Simulation summary

[HSE06] α-Ga2O3, Ge_O defect, substitution level 1/24: calculated max. energy gap near EF = 2.356 eV, calculated E_LUMO − E_HOMO = 2.356 eV; vs experimental value: undoped Ga2O3 (α, corundum, R-3c): band gap 5.1 eV
[LDA] Rb2ZnAsH in P21/m, (100) surface, 13.4 Å film: conduction band minimum below the vacuum level = 1.24 eV
[WC] MoRu2Co in P-6m2, (11-20)-oriented surface, t_film = 6.7 Å (remark: doubtful: it includes the strain energy of another functional's geometry): specific surface energy = 3.04 J m⁻²
[MACE-MPA-0 (machine-learned potential)] Ni2Cu in C2/c, (001) surface, 6.1 Å film: specific surface energy = 1.72 J m⁻²